DD-r2SCAN predicts that the Hᵢ-Oᵢ complex in monoclinic hafnium(IV) oxide in P2₁/c (total magnetization (μB): 1 for q = 0, 0 for q = -1) (remark: one charge is never the lowest (negative U); the host also self-traps holes; such values missed their lab check) has an Eem^vert (h⁺ capture, initial q = -1) of 0.56 eV and an E_abs for hole photoemission to the valence band from q = 0 (vertical) of 3.88 eV.